Computed values

At the vdW-DF level, Cd3Zn2Se4Te [Cm] (remark: doubtful: it includes the strain energy of another functional's geometry) shows an E_f of -0.60 eV/atom.
At the AM05 level, BaMgAg2V2O8 [P-3] (remark: doubtful: it includes the strain energy of another functional's geometry) shows an E_f of -2.16 eV/atom.
According to RPA@r2SCAN, LiScRhSb [F-43m] has an E_f of -0.91 eV/atom.
At the DFT (PBEsol) level, TlRbHgTe [F-43m] shows an E_f of -0.42 eV/atom.
At the SCAN+rVV10 level, Mg4ScAg [P4/mmm] shows an E_f of -0.12 eV/atom.
According to PET-OMat-S (machine-learned potential), NaIrS2 [P3m1] has an E_f of -0.63 eV/atom.
According to optPBE-vdW, ZrTi2VGe2 [P4mm] has an E_f of -0.46 eV/atom.
At the BEEF-vdW level, KPt2P2 [I4/mmm] shows an E_f of -0.46 eV/atom.